rev-vdW-DF2 on r²SCAN+rVV10 geometries gives one He atom in glassy SiO2 (most stable site in a single supercell, center 3.05 Å from the nearest unperturbed host atom, shortest guest–host distance d(He–O) = 3.05 Å) (remark: not checked against measurements; a learned potential made the glass) a dissolution energy (referenced to the free gas, negative if favorable) of -0.05 eV.
DFT-r2SCAN gives Ta_W in Si2 W1 (space group I4/mmm) (Δμi ≤ 0 and vacancy E_f ≥ 0 as the only bounds on the rich limits, no limits from other compounds) (remark: not checked against measurements; may not be converged with the cell's size) a solution energy of Ta under W-rich conditions, relative to bulk Ta of -0.23 eV and a solution energy of Ta under Si-rich conditions, relative to bulk Ta of -1.17 eV.